NaCu2H3S2O10 (C2/m): theory against experiment

Density. Experiment gives 3.49 g/cm³ (natrochalcite), 3.54 g/cm³ (natrochalcite, X-ray cell), 3.487 g/cm³ (natrochalcite, calculated from X-ray cell) and 3.48 g/cm³ (natrochalcite). Calculations give 3.52 g/cm³ with r2SCAN+U and 3.52 g/cm³ with DFT (r2SCAN).